Simulation summary

## NaLiH4N2 in Fdd2
revPBE results
remark: doubtful: it includes the strain energy of another functional's geometry
ΔEf: -0.32 eV per atom